Mo3S8Ta (P-6m2, #187)
functional: PBE+D3(BJ)
lattice parameter along the a axis: 3.190 Å
unit-cell edge length c: 24.07 Å

Ga3In2AsSb4 (Cm)
functional: DFT-PBE
remark: doubtful: it includes the strain energy of another functional's geometry
formation energy per atom: -0.17 eV atom⁻¹

ordered Ga1.5Al0.5O3 (R3, #146), point defect Hg_Ga (site 1 of 3), sublattice concentration 1/12
functional: r2SCAN+D3(BJ)
total magnetization of the cell: 1 μB
largest local magnetic moment (spin contribution): 0.181 μB

Janus PtSSe (P3m1, #156), ultrathin sheet, 1-layer
functional: DFT-r2SCAN
calculated minimum vertical band gap: 1.878 eV

Si9Sn5 (Cm, #8), point defect In_Sn (site 3 of 5), sublattice concentration 1/15
functional: DFT-PBE
electronic DOS in a window of about ±0.4 eV centered on the Fermi energy: 0.102 states/eV per atom

O7Sc2SiTi (Cm, #8)
functional: SevenNet-0 (machine-learned potential)
ΘD (elastic): 576.2 K

TiP-type HfP (P63/mmc), Se substituting for P (site 2 of 2), 1 in 16
functional: DFT-r2SCAN
electronic DOS in a window of about ±0.4 eV centered on the Fermi energy: 0.301 states/eV per atom

(11-20) BrCd2ClH2O2 surface (P3m1, #156), 7.4 Å thick film
functional: DFT-r2SCAN
remark: doubtful: it includes the strain energy of another functional's geometry
surface energy per unit area: 0.40 J m-2

ordered Sn0.5Ge0.5 (Pmma, #51), neutral point defect V_Sn, 32-atom simulation cell
functional: DFT-r2SCAN
average outward breathing displacement of the defect's nearest neighbours: -0.421 Å
max. displacement of host atoms: 0.582 Å

(111) fluorite cadmium(II) fluoride surface (Fm-3m, #225), 19.0 Å thick film
functional: DFT-PBEsol
remark: doubtful: it includes the strain energy of another functional's geometry
surface energy per unit area: 0.44 J m-2

rock-salt titanium mononitride (Fm-3m, #225), neutral point defect V_Ti, 32-atom simulation cell
functional: DFT-PBEsol
remark: doubtful: the k-mesh, or the interpolation on it, may be too coarse
electronic DOS in a window of about ±0.4 eV centered on the Fermi energy: 0.407 states/eV per atom

(11-20) AlBNP surface (P3m1, #156), 7.9 Å thick film
functional: MS2
calculated E_gap: 2.10 eV

AuIn4 (I4/mmm, #139), neutral point defect V_In (12-fold site), 25-atom supercell, In-rich conditions
functional: r2SCAN+SOC
remark: doubtful: it includes the strain energy of another functional's geometry
formation energy E_f: 0.10 eV

Cu4MgSn (F-43m, #216), neutral point defect V_Cu, 24 atoms per supercell, pure elements as reference
functional: DFT (LDA)
remark: doubtful: it includes the strain energy of another functional's geometry
formation energy E_f: 1.32 eV

HfPtSe2Te2, neutral Pt vacancy in a sheet, 36-atom cell
functional: DFT-PBEsol
remark: doubtful
electronic DOS in a window of about ±0.4 eV centered on the Fermi energy: 0.268 states/eV per atom

Al6NbW (P4/mmm, #123), neutral point defect V_Al (next to 8 Al, 2 Nb and 2 W), 32-atom simulation cell
functional: DFT-r2SCAN
average outward breathing displacement of the defect's nearest neighbours: -0.054 Å
max. displacement of host atoms: 0.134 Å